orthorhombic magnesium hydroxyfluoride [Pnma]
functional: strained cells' levels (r²SCAN, without spin-orbit coupling)
deformation potential E_def of the valence band: 1.7 eV